Q: What does LDA give for Rh₂CoNiTi₃Al [Amm2] (remark: doubtful)?
A: The net magnetic moment is 0.04 μB/atom.

Task: estimate the PBEsol result for SnTe [R-3m] (under +0.75% of biaxial strain in the (0001) plane).
Answer: lattice constant a 4.481 Å and lattice constant c 10.76 Å